Calculations on the (010) facet of CdS3Te2Zn4 [Imm2] (thickness t = 8.1 Å) with HSE yield an ionization potential of 5.37 eV.
With AM05, we obtain for the (11-20) facet of As4HgIn4Se [R3m] (thickness t = 8.6 Å) an ionization potential of 5.01 eV.
With r²SCAN, we obtain for the (11-20) facet of Bi2CdK4 [R-3m] (thickness t = 15.2 Å) an ionization potential of 3.12 eV.
With HSE, we obtain for the (100) surface of CaBiS2Cl [C2/m] (13.2 Å film) an ionization potential of 5.92 eV.
With HSE, we obtain for the (010) facet of HgI4SnTl2 [C2/m] (thickness t = 9.3 Å) an ionization potential of 5.90 eV.
With LDA, we obtain for the (010) facet of Si [C2/m] (film thickness: 7.7 Å, termination: H) an ionization potential of 5.45 eV.
With GGA-PBEsol, we obtain for the (100) surface of CuTa2O6 [P-1] (14.6 Å film) (remark: not the ground state) an ionization potential of 5.60 eV.
Calculations on a 2D slab of Ge2O3 [R-3] (number of layers: 2) with rev-vdW-DF2 yield an ionization potential of 5.93 eV.
With rVV10, we obtain for a sheet of GeTiSe3 [R-3] (2 layers) an ionization potential of 5.51 eV.
Calculations on the (11-20) facet of CaCl6SbTl [P312] (thickness t = 7.0 Å) with r²SCAN yield an ionization potential of 7.10 eV.
With r²SCAN+rVV10, we obtain for the (10-11) facet of trigonal F6Li2Zr (thickness t = 12.6 Å) an ionization potential of 10.20 eV.
Calculations on the (11-20) surface of CsGaBiH [P3m1] (13.6 Å film) with LDA yield an ionization potential of 3.86 eV.
With SCAN+rVV10, we obtain for a 2D slab of HfS2Se2Ti [C2/m] (number of layers: 2) an ionization potential of 5.82 eV.
Calculations on a neutral Se vacancy (next to 1 Mo and 2 Nb) in a sheet of NbMo2Se6 (27-atom cell) with HSE (remark: doubtful) yield an ionization potential of 5.73 eV.
With HSE, we obtain for the (010) facet of Cd2Hg2MgTe5 [Imm2] (thickness t = 9.2 Å) an ionization potential of 5.66 eV.
Calculations on the (010) surface of In2Ga2As3Sb [Cm] (6.3 Å film) with r²SCAN yield an ionization potential of 5.09 eV.
With rMS-RPBEl, we obtain for the (010) facet of AgHfInS3 [Cmcm] (thickness t = 7.5 Å) an ionization potential of 4.52 eV.
Calculations on the (11-20) facet of As2In5N2Sb [R3m] (thickness t = 8.0 Å) with HSE yield an ionization potential of 4.87 eV.
Calculations on the (001) facet of As2Cd [P4_12_12] (thickness t = 20.6 Å) with LDA yield an ionization potential of 4.83 eV.
Calculations on the (11-20) facet of Al4AsGaSb4 [R3m] (thickness t = 8.6 Å) with GGA-PBEsol yield an ionization potential of 4.90 eV.
With rev-vdW-DF2, we obtain for a 2D slab of GeInSbTe4 [R3m] (number of layers: 2) (remark: doubtful) an ionization potential of 4.68 eV.
Calculations on a (100)-cut slab of CuNb2O6 (ca. 11 Å thick, in the ordered crystal's own setting) with HSE (remark: not the ground state) yield an ionization potential of 7.23 eV.
Calculations on the (100) facet of perovskite GaLuO3 [Pnma] (thickness t = 11.0 Å) with HISS yield an ionization potential of 7.90 eV.
With HSE, we obtain for the (010) facet of BaO3Pd [C2/m] (thickness t = 11.3 Å) an ionization potential of 5.95 eV.